DFT results

r²SCAN+U run on rhombohedral CoCr2GeO6 in R3 finished: band gap pressure coefficient = 11.8 meV/GPa, calculated ∂E_g/∂(ln V) = -2.60 eV, calculated direct-gap volume deformation potential a_V = -2.88 eV, logarithmic volume derivative of the magnetic moment = 0.22, bulk modulus B = 221 GPa
r²SCAN run on tetragonal calcium hafnate in P4mm finished: K/G = 3.85, speed of longitudinal sound waves = 5.46 km s⁻¹, shear wave velocity = 2.40 km s⁻¹, mean sound velocity v_m = 2.71 km s⁻¹, Debye temperature θ_D = 336 K, glass limit of κ_lat = 0.99 W m-1 K-1